Q: What does rev-vdW-DF2//r²SCAN+rVV10 give for the reaction Zr* + NH3(g) → Zr(NH3)* at the added Zr atom (originally bonded to 6 F) on β-ZrF$_{4}$(100) with one extra ZrF$_{4}$ unit (1.54 nm² surface cell) (remark: not checked against measurements)?
A: The reaction energy of the ligand's uptake is -1.38 eV.

Task: estimate the HSE06-D3(BJ)//r²SCAN+rVV10 result for the reaction Al* + F* + H2(g) → AlH* + HF(g) at a top Al atom (originally bonded to 5 F) on α-AlF3(11-20) (1.39 nm² cell) (remark: not checked against measurements).
Answer: reaction energy of the ligand's uptake 1.56 eV

Q: What does RPBE//r²SCAN+rVV10 give for the reaction GaCl* + F* + SiCl4(g) → GaCl2* + SiFCl3(g) at a top Ga atom (originally bonded to 6 F) on sixfold-coordinated site on GaF$_{3}$(01$\bar{1}$2) (2.01 nm² surface cell) (remark: not checked against measurements; a state may be metastable)?
A: The reaction energy of the ligand's uptake is 0.04 eV.

Q: What does RPBE//r²SCAN+rVV10 give for the reaction Hf* + CF3COOH(g) → Hf(CF3COO)* + H* (on O) at a top Hf atom (originally bonded to 5 O) on clean amorphous HfO$_{2}$ surface (1.19 nm² surface cell) (remark: not checked against measurements; one patch of a glass that a learned potential made)?
A: The reaction energy of the ligand's uptake is -1.64 eV.

Task: estimate the HSE06-D3(BJ)//r²SCAN+rVV10 result for the reaction La(NH3)* + NH3(g) → La(NH3)2* at a top La atom (originally bonded to 8 Cl) on (10$\bar{1}$0) surface of LaCl$_{3}$ (1.96 nm² surface cell) (remark: not checked against measurements; a state may be metastable).
Answer: reaction energy of the ligand's uptake -0.57 eV

Task: estimate the ωB97M-V//r²SCAN+rVV10 result for the reaction Hf(CH3)2* + F* + Al(CH3)3(g) → Hf(CH3)3* + AlF(CH3)2(g) at a top Hf atom (originally bonded to 6 F) on a-HfOF$_{2}$ (1.39 nm² surface cell) (remark: not checked against measurements; one site of one small amorphous model).
Answer: reaction energy of the ligand's uptake 0.52 eV

Task: estimate the rev-vdW-DF2//r²SCAN+rVV10 result for the reaction Al* + CH3OH(g) → Al(OCH3)* + H* (on O) at a top Al atom (originally bonded to 3 O) on bare α-Al2O3(0001) (1.37 nm² cell) (remark: not checked against measurements).
Answer: reaction energy of the ligand's uptake -1.66 eV

Task: estimate the RPBE//r²SCAN+rVV10 result for the reaction Hf(py)* + pyridine(g) → Hf(py)2* (py = pyridine) at a top Hf atom (originally bonded to 6 F) on (100) surface of HfF$_{4}$ (1.52 nm² surface cell) (remark: not checked against measurements; a state may be metastable).
Answer: reaction energy of the ligand's uptake 0.11 eV

Q: What does RPBE//r²SCAN+rVV10 give for the reaction Mg* + CH3SH(g) → Mg(SCH3)* + H* (on O) at a top Mg atom (originally bonded to 5 O) on clean MgO(100) (1.41 nm² surface cell) (remark: not checked against measurements)?
A: The reaction energy of the ligand's uptake is 0.17 eV.

Q: What does ωB97M-V//r²SCAN+rVV10 give for the reaction Ti(acac)* + Hacac(g) → Ti(acac)2* + H* (on O) at a top Ti atom (originally bonded to 5 O) on bare rutile TiO2(110) (1.15 nm² cell) (remark: not checked against measurements; a state may be metastable; crowded by its periodic images; sensitive to the slab's thickness)?
A: The reaction energy of the ligand's uptake is -0.41 eV.

Task: estimate the HSE06-D3(BJ)//r²SCAN+rVV10 result for the reaction Al(py)* + pyridine(g) → Al(py)2* (py = pyridine) at a top Al atom (originally bonded to 4 F and 2 O) on amorphous AlOF (in a rebuilt form of the surface, 1.39 nm² cell) (remark: not checked against measurements; a state may be metastable; crowded by its periodic images; one site of one small amorphous model).
Answer: reaction energy of the ligand's uptake 0.63 eV

Task: estimate the HSE06-D3(BJ)//r²SCAN+rVV10 result for the reaction Ga(acac)* + F* + Sn(acac)2(g) → Ga(acac)2* + SnF(acac)(g) at a top Ga atom (originally bonded to 3 F and 2 O) on fluorinated β-Ga$_{2}$O$_{3}$(010) with 11.6 F/nm² (1.37 nm² surface cell) (remark: not checked against measurements; a state may be metastable; the surface is metastable, as it has a lower form).
Answer: reaction energy of the ligand's uptake -0.43 eV

Q: What does rev-vdW-DF2//r²SCAN+rVV10 give for the reaction Zn(acac)* + F* + Hacac(g) → Zn(acac)2* + HF(g) at a top Zn atom (originally bonded to 4 F and 1 O) on fluorinated ZnO(10$\bar{1}$0) in the wurtzite structure, 11.9×10¹⁴ F/cm² (1.34 nm² surface cell) (remark: not checked against measurements; crowded by its periodic images; the surface is metastable, as it has a lower form)?
A: The reaction energy of the ligand's uptake is -0.24 eV.

Task: estimate the ωB97M-V//r²SCAN+rVV10 result for the reaction Zn* + F* + Al(CH3)3(g) → Zn(CH3)* + AlF(CH3)2(g) at a top Zn atom (originally bonded to 5 F) on (110) surface of ZnF$_{2}$ (1.65 nm² surface cell) (remark: not checked against measurements).
Answer: reaction energy of the ligand's uptake -0.01 eV

Q: What does RPBE//r²SCAN+rVV10 give for the reaction Si* + F* + Sn(acac)2(g) → Si(acac)* + SnF(acac)(g) at a top Si atom (originally bonded to 3 N and 1 F) on (0001)-oriented β-Si$_{3}$N$_{4}$ with a mixed surface termination of F (6.0 per nm²) and NH (6.0 per nm²) (1.50 nm² surface cell) (remark: not checked against measurements)?
A: The reaction energy of the ligand's uptake is 0.82 eV.

Q: What does RPBE//r²SCAN+rVV10 give for the reaction Hf(acac)* + F* + Sn(acac)2(g) → Hf(acac)2* + SnF(acac)(g) at a top Hf atom (originally bonded to already come out onto the surface, 6.3 Å from its site, and has 6 F) on fluorine-terminated m-HfO$_{2}$($\bar{1}$11) with a F surface density of 18.3 nm⁻² (with surface reconstruction, 1.31 nm² surface cell) (remark: not checked against measurements; the surface has many rebuilt forms, and lower ones may exist; the surface is metastable, as it has a lower form)?
A: The reaction energy of the ligand's uptake is -0.30 eV.

Q: What does RPBE//r²SCAN+rVV10 give for the reaction Hf(CH3)2* + F* + Al(CH3)3(g) → Hf(CH3)3* + AlF(CH3)2(g) at a top Hf atom (originally bonded to 6 F) on a-HfF$_{4}$ (1.39 nm² surface cell) (remark: not checked against measurements; one site of one small amorphous model)?
A: The reaction energy of the ligand's uptake is 1.00 eV.

Task: estimate the HSE06-D3(BJ)//r²SCAN+rVV10 result for the reaction Li* + F* + C2H6(g) → Li(C2H5)* + HF(g) at a top Li atom (originally bonded to 5 F) on (100) surface of LiF (1.18 nm² surface cell) (remark: not checked against measurements).
Answer: reaction energy of the ligand's uptake 3.63 eV

Task: estimate the rev-vdW-DF2//r²SCAN+rVV10 result for the reaction Sn* + HCOOH(g) → Sn(HCOO)* + H* (on O) at a top Sn atom (originally bonded to 5 O) on bare (110) surface of rutile SnO$_{2}$ (1.29 nm² surface cell) (remark: not checked against measurements; sensitive to the slab's thickness).
Answer: reaction energy of the ligand's uptake -2.56 eV

Q: What does rev-vdW-DF2//r²SCAN+rVV10 give for the reaction In(acac)* + Hacac(g) → In(acac)2* + H* (on O) at a top In atom (originally bonded to 5 O) on bare bixbyite In2O3(111) (1.78 nm² cell) (remark: not checked against measurements; a state may be metastable)?
A: The reaction energy of the ligand's uptake is -0.68 eV.

Q: What does rev-vdW-DF2//r²SCAN+rVV10 give for the reaction Sr(CH3)* + F* + CH4(g) → Sr(CH3)2* + HF(g) at a top Sr atom (originally bonded to 7 F) on (111) surface of SrF$_{2}$ (1.29 nm² surface cell) (remark: not checked against measurements)?
A: The reaction energy of the ligand's uptake is 3.16 eV.

Q: What does RPBE//r²SCAN+rVV10 give for the reaction La* + F* + Sn(acac)2(g) → La(acac)* + SnF(acac)(g) at a top La atom (originally bonded to 9 F) on (0001) surface of LaF$_{3}$ (1.33 nm² surface cell) (remark: not checked against measurements)?
A: The reaction energy of the ligand's uptake is 0.17 eV.

Q: What does r²SCAN+rVV10 give for the reaction Sn* + F* + HI(g) → SnI* + HF(g) at a top Sn atom (originally bonded to 6 F) on (001) surface of SnF$_{4}$ (1.65 nm² surface cell) (remark: not checked against measurements)?
A: The reaction energy of the ligand's uptake is -0.63 eV.

Task: estimate the r²SCAN+rVV10 result for the reaction Sc(acac)* + F* + Hacac(g) → Sc(acac)2* + HF(g) at a top Sc atom (originally bonded to 5 F) on fivefold site of ScF$_{3}$(100) (1.62 nm² surface cell) (remark: not checked against measurements; a state may be metastable; crowded by its periodic images).
Answer: reaction energy of the ligand's uptake 0.40 eV